[PBEsol on HSE06 bands + spin-orbit coupling] ZnBeS2 [P3m1, trigonal], uniaxial [1-100] strain of -1%: electron mobility averaged over all directions at 300 K = 83.33 cm²/(V s), μn (∥ stress, 300 K) = 54.68 cm²/(V s), mean transverse electron mobility (⊥ to the loading axis, 300 K) = 97.65 cm²/(V s), hole mobility at 300 K averaged over x, y and z = 59.60 cm²/(V s), hole mobility parallel to the applied stress at 300 K = 100.5 cm²/(V s), average hole mobility perpendicular to the stress at 300 K = 39.12 cm²/(V s)